First-principles data

* Mn₁₂Co₄Al₁₅Ge (I4mm): DFT-PBEsol DOS near EF (about ±0.4 eV) 0.543 states/eV per atom, spin polarisation near the Fermi level -31.47 %, largest local magnetic moment (spin contribution) 2.262 μB